DFT results

formula, case, functional, remark, result
α-cristobalite SiO₂(101) with a single-silanol density of 4.9 nm⁻², "band of the Si-O stretch of OH bonded to Si (mixed with the motion of the slab's own bonds; 2 modes per cell) at the reacting site before the step O-HfBr3* + NH3 → O-HfBr2(NH2)* + HBr (earlier: HfBr4 binds at O-H and loses Br as HBr), computational cell 1.6 nm² in area", r2SCAN+rVV10, -, mean bond distance of the stretching bonds 1.616 Å; Cartesian force constant of the bonded pair projected onto the bond axis 28.6 eV/Å²; assigned motion's contribution to the vibrational band 73 %
Si(110) surface with all other sites capped by H, "band of the antisymmetric B-Cl stretch of Cl bonded to B (one mode per cell) at the reacting site after the step BCl3(g) → BCl2* + Cl* (at two bonded surface atoms (bare Si and bare Si)), computational cell 1.3 nm² in area", r2SCAN+rVV10, the product may have lower forms, mean bond distance of the stretching bonds 1.747 Å; Cartesian force constant of the bonded pair projected onto the bond axis 17.3 eV/Å²